Simulation summary

* MgCdRh8Zn4Ge2 (space group I4/mmm): SevenNet-l3i5 (machine-learned potential) arithmetic mean of the Voigt and Reuss shear moduli 39.36 GPa, VRH-averaged elastic modulus E 109.9 GPa, second-order elastic constant C11 216.9 GPa, second-order elastic constant C12 158.5 GPa, second-order elastic constant C13 167.5 GPa, second-order elastic constant C33 178.2 GPa
* CaMg2P2 (space group I4/mmm): r²SCAN (remark: doubtful) CBM effective mass 0.29 m₀